formula  space group  theory  result
CaMg5S6  C2/m  r2SCAN  percent expansion of the a axis for 1% volume expansion 0.33; percent change in lattice parameter b per 1% change in volume 0.34; percent c-axis strain at 1% volumetric strain 0.33
Ba3Y4O9  R32  r2SCAN  percent expansion of the a axis for 1% volume expansion 0.32; percent c-axis strain at 1% volumetric strain 0.36
Ba1 Zn2  C2/c, monoclinic  r2SCAN  percent expansion of the a axis for 1% volume expansion 0.25; percent change in lattice parameter b per 1% change in volume 0.43; percent c-axis strain at 1% volumetric strain 0.36
CdIn2GeN4  I-42m  r2SCAN  percent expansion of the a axis for 1% volume expansion 0.28; percent c-axis strain at 1% volumetric strain 0.43
Ca6 Cu2 Sn7  C2/m, monoclinic  r2SCAN  percent expansion of the a axis for 1% volume expansion 0.35; percent change in lattice parameter b per 1% change in volume 0.37; percent c-axis strain at 1% volumetric strain 0.28
Ba1 Mg3 N4 Ti1  Cm, monoclinic  r2SCAN  percent expansion of the a axis for 1% volume expansion 0.38; percent change in lattice parameter b per 1% change in volume 0.23; percent c-axis strain at 1% volumetric strain 0.36
Os2 P2 Sr1  I4/mmm, tetragonal  r2SCAN  percent expansion of the a axis for 1% volume expansion 0.10; percent c-axis strain at 1% volumetric strain 0.80
copper selenophosphate  Pmn21, orthorhombic  r2SCAN  percent expansion of the a axis for 1% volume expansion 0.38; percent change in lattice parameter b per 1% change in volume 0.34; percent c-axis strain at 1% volumetric strain 0.29